First-principles data

1. α-cristobalite SiO2(101) with 4.9 single silanols per nm², band of the antisymmetric C-H stretch of CH3 bonded to C (4 modes per cell) at the reacting site after the step O-H* + SiMe3(NEt2) → O-SiMe2(NEt2)* + CH4, 1.6 nm² cell: PBEsol (remark: the product may have lower forms) mean bond length ⟨r⟩ of the stretching bonds 1.103 angstrom